First-principles data

* β-Si3N4(0001) with 6.0 NH2 and 6.0 NH per nm², N atom (in Cl5H5HfN3Si2; bonded to 2 H and Hf; accepting an H bond from N) of the adsorbed product of the step Hf-N-H* + Si2Cl6 → Hf-N-Si(SiCl3)Cl2* + HCl (earlier: HfCl4 binds at N-H and loses Cl as HCl, then NH3 replaces the grafted group's Cl with NH2, releasing HCl (three times); SiCl3 = trichlorosilyl), coverage 0.67 per nm²: PBEsol ΔSCF on r²SCAN+rVV10 geometries (remark: not checked against measurements; the product may have lower forms) N 1s BE shift from N with 3 bonded H neighbors in NH3 vapor -4.19 eV
* hydroxylated alpha-phase Al2O3 (0001) with 15.3 × 10¹⁴ bridging OH groups per cm², N atom (in NH; bonded to H, and to O of the surface; donating an H bond to O) of reacted atomic N (turned into NH (with H from the slab, on O)), areal coverage of 0.73 per square nanometer: r²SCAN ΔSCF on r²SCAN+rVV10 geometries (remark: not checked against measurements; other products may be lower; less sure, as electrons probably drifted into a level that the hole pulls down; about the mean of a spin-split line) N 1s BE shift from N with 3 bonded H neighbors in NH3 vapor -1.80 eV, N 1s final-state shift (screening part only) vs. N bonded to 3 H in NH3(g) -2.55 eV
* wurtzite AlN [P63mc], Y on Al's site next to Zn on Al's site, charge -1, atom: N with 2 Al at 1.82 Å, 1 Zn at 2.01 Å and 1 Y at 2.15 Å, 2.0 Å from the defect: HSE06 ΔSCF on r²SCAN geometries (remark: such values missed their lab check) N 1s binding energy shift with respect to the pristine bulk -1.43 eV
* hydroxylated monoclinic ZrO2(-111), with 4.5 bridging OH per nm², N atom (bonded to H, C and Si; accepting an H bond from O) of intact adsorbed SiH2(NHtBu)2, coverage 0.75 per nm²: PBEsol ΔSCF on r²SCAN+rVV10 geometries (remark: not checked against measurements; a bond of the surface opens) core-level N 1s binding-energy shift (relative to N bonded to H, C and Si in gaseous SiH2(NHtBu)2) -0.73 eV
* OH-terminated amorphous InGaZnO4 (6.9 OH nm⁻²), N atom (in C3H10NOSn; bonded to 2 C and Sn, and to Ga of the surface) of the adsorbed product of the step O-SnMe(NMe2)2* + H2O → O-SnMe(NMe2)(OH)* + HNMe2 (earlier: SnMe(NMe2)3 binds at O-H and loses NMe2 as HNMe2), areal coverage of 0.86 per square nanometer: r²SCAN ΔSCF on r²SCAN+rVV10 geometries (remark: not checked against measurements; one small patch, and a learned potential made the glass; the surface is metastable, as it has a lower form; the product may have lower forms) core-level N 1s binding-energy shift (relative to N bonded to 2 C and Sn in gaseous SnMe(NMe2)3) 0.70 eV, initial-state part of the N 1s shift (relative to N bonded to 2 C and Sn in gaseous SnMe(NMe2)3) 1.73 eV, final-state (screening) part of the N 1s shift (relative to N bonded to 2 C and Sn in gaseous SnMe(NMe2)3) -1.03 eV
* monoclinic HfO2(010) sandwiched between TiN(001) electrodes, N atom (bonded to 5 Ti at 2.09 to 2.21 Å and 1 Hf at 2.16 Å; 3.0 Å from the defect's centre; in the electrode's outer plane) at F on N's site (in the electrode's outer plane) in a stack: r²SCAN ΔSCF (remark: atoms' shifts narrowly missed their lab check; one small model of the interface; the stack has a lower, rebuilt form) N 1s CLS vs. the same atom with the defect absent 0.20 eV
* (010) β-Ga2O3 hydroxylated to 5.8 bridging and 5.8 terminal OH/nm², N atom (in H3N2; bonded to H and N, and to Ga of the surface; accepting an H bond from O) of the adsorbed product of the step OH* + N2H4 → NHNH2* + H2O, areal coverage of 0.73 per square nanometer: r²SCAN ΔSCF on r²SCAN+rVV10 geometries (remark: not checked against measurements; the product may have lower forms) N 1s XPS chemical shift referenced to the N atom bonded to N and 2 H in the free N2H4 molecule -2.31 eV, initial-state contribution to the N 1s core-level shift relative to N bonded to 2 H and N in gas-phase N2H4 0.09 eV, N 1s final-state shift vs. N with 2 H and one N as nearest neighbors in N2H4 vapor -2.40 eV
* bare GaN(10-10), N atom (in C4H13N2Si; bonded to 2 C and Si, and to Ga of the surface) of reacted SiH(NMe2)3 (split into C4H13N2Si (on Ga and N) and C2H6N (on Ga)), coverage 1.01 per nm²: PBEsol ΔSCF on r²SCAN+rVV10 geometries (remark: not checked against measurements; other products may be lower) N 1s core-level shift relative to N bonded to 2 C and Si in gas-phase SiH(NMe2)3 0.79 eV